DFT results

Q: What does transition-state theory on HSE06-D3(BJ)//r2SCAN+rVV10 give for the etch step F2(g) → F (on a further Si and a further Si) + F (on the site's own Si), with the surface's Si-Si parted (the first reaction of F2 near the Si-Si back bond of (*Si)2SiF2; once the site has reacted with 1 F2) on Si(100)-(2×1), with one F on each dimer atom (1.18 nm² cell) (remark: r2SCAN+rVV10 missed its lab check on barriers; another bond may react more easily; the saddle may be that of another motion)?
A: The log10 of the gas-surface reaction rate per open site in s⁻¹ at 1 Torr and 25 °C, gas phase as the initial state is 1.7, the log10 of the gas-surface reaction rate per open site in s⁻¹ at 1 Torr and 250 °C, gas phase as the initial state is 2.3 and the log10 of the gas-surface reaction rate per open site in s⁻¹ at 1 Torr and 600 °C, gas phase as the initial state is 2.8.

Q: What does transition-state theory on HSE06-D3(BJ)//r2SCAN+rVV10 give for the etch step (*O)3Si(OH) + H2O(g) → (*O)2Si(OH)2 + *OH (H2O breaking the Si-O back bond) on amorphous SiO2 carrying 2.1 O-bound trimethylsilyl groups and 2.1 OH on each square nanometer (Si site, reactant r(Si-O) = 1.60, 1.61, 1.62, 1.65 Å, rupture of the 1.65 Å bond, A_cell = 1.45 nm²) (remark: r2SCAN+rVV10 missed its lab check on barriers; a higher saddle may lie on the way; one patch of a glass that a learned potential made; one site of one small amorphous model)?
A: The log10 of the elementary-step rate per free surface site in s⁻¹ from the gas at p = 1 Torr and T = 25 °C is -16.7, the log10 of the elementary-step rate per free surface site in s⁻¹ from the gas at p = 1 Torr and T = 250 °C is -8.7, the log10 of the elementary-step rate per free surface site in s⁻¹ from the gas at p = 1 Torr and T = 600 °C is -4.4, the common logarithm of the rate coefficient in s⁻¹ for crossing the barrier from the adsorbed state at 25 °C is -13.5, the common logarithm of the rate coefficient in s⁻¹ for crossing the barrier from the adsorbed state at 250 °C is -2.6 and the common logarithm of the rate coefficient in s⁻¹ for crossing the barrier from the adsorbed state at 600 °C is 3.2.